DFT results

Task: estimate the r2SCAN+rVV10 result for the monoclinic Cu6Sn5(001)/hexagonal Er(10-10) interface.
Answer: work of separation 2.82 J/m², d_min (film–substrate) 2.61 Å and work function of Cu6Sn5 minus that of Er 0.863 eV

Task: estimate the r2SCAN with HSE06 band edges result for WSi2 on BP(110) (remark: this method failed a lab check: a barrier's change between two contacts on one III–V crystal; this method failed a lab check: a barrier's change between two nitrides or other such compounds on Si or Ge).
Answer: electron injection barrier 1.42 eV and hole injection barrier 0.524 eV